Computed values

| formula | case | method | remark | A_iso(²⁹Si) [MHz] | ²⁹Si anisotropic hyperfine parameter b (with A∥ = a + 2b) [MHz] |
|---|---|---|---|---|---|
| 3C-carborundum | magnesium substituting for silicon (MgSi), 3C polytype, charge +1, spin 3/2, about Td symmetry, nucleus: Si with 4 C at 1.88 to 1.89 Å, 3.42 Å from the atom with the most spin, mean of 12 alike | DD-PBE0 on HSE06 geometries | the isotropic part lacks core polarization | 1.39 | -0.10 |
| c-elemental silicon | complex of substitutional gold and substitutional sulfur (AuSi–SSi), charge +1, spin 1, about C3v symmetry, nucleus: Si with 4 Si at 2.35 to 2.36 Å, 5.93 Å from the atom with the most spin, mean of 6 alike | DD-PBE0 on HSE06 geometries | the ground state is unsure; the isotropic part lacks core polarization | -10.7 | -2.34 |